We ran r2SCAN molecular dynamics on the N recoil in disilicon dinitride oxide (sinoite structure, axes c < b < a, bonded to 3 Si, 200-atom cell at 0 K, kicked along [0.24 -0.08 -1], 35° from pointing at a bonded neighbour, on a line that passes 1.0 Å from the Si atom 1.4 Å ahead) and found that its maximum displacement of the primary knock-on atom after a recoil of 24.8 eV is 4.46 angstrom.